DFT results

MnFeSiN3 (C2); a study of an altermagnet's splitting in HSE06 (with r2SCAN's k-mesh correction) (remark: from a coarse k-mesh); HSE06 mean altermagnetic band splitting 0.065 eV
NbNiPt (P42nm); r²SCAN; formation energy from the elements -0.5 eV atom⁻¹
Lu2CoGaO6 (P2_1/c); r2SCAN+U; density 9.27 g/cm3; E_hull (compound itself excluded from the hull) 27 meV atom⁻¹
MnF4 (I41/a); r²SCAN; formation energy from the elements -2.6 eV atom⁻¹; vs measured: MnF4 (phase not stated): formation enthalpy -1108 kJ/mol, or -2.297 eV/atom (298 K)